Computed values

When Ba2 S2 Se2 Ti1 (I4/mmm) is calculated with r2SCAN, the density is 4.793 g/cm³, the mean distance to the nearest neighbour is 2.719 Å, the lattice constant a is 4.805 Å, the lattice constant c is 16.34 Å and the mean distance from the Ti site to its 6 nearest neighbours is 2.478 Å.
We ran HSE06 on Cd1 Pb4 Se2 Te3 (C2/m) and found that its theoretical band gap is 0.65 eV.